First-principles data

Compound & Symmetry & Case & Theory & Remark & Result \\
\hline
B4P2AsSb & R3m & (11-20) surface, 6.7 Å film & r²SCAN & - & calculated band gap 0.58 eV \\
ScCo$_{3}$B$_{2}$ & P6/mmm, No. 191 & - & r²SCAN & - & near-Fermi-level density of states (DOS, window half-width ≈ 0.4 eV) 0.547 states/eV per atom \\
FeTi2Si2 & C2/m & Ga substituting for Si (next to 3 Fe, 1 Si and 5 Ti), 1 in 12 & r²SCAN & doubtful: the average over energy may be far from the value at the Fermi level itself, and can even change the other way & near-Fermi-level density of states (DOS, window half-width ≈ 0.4 eV) 0.602 states/eV per atom \\
Co2Cu5Al & R-3m & - & SevenNet-l3i5 (machine-learned potential) & - & ΔH$_{f}$ 0.03 eV per atom \\